DFT results

[r2SCAN+rVV10] a Si dangling bond (backed by three Si) near the interface of HfO2 on Si(001), 0.6 Å into the Si from interface 1, the upper (001) face of Si against HfO2, total charge 0, reaction: Si-F + H2O → Si-OH + HF (remark: one path at one site in one model; the bonds that change differ from those named; an end point may not be fully relaxed; the path dips below its end; not checked against measurements): ΔE of the final state (reference: passivated site alone at q = 0 and free H2O) = 0.02 eV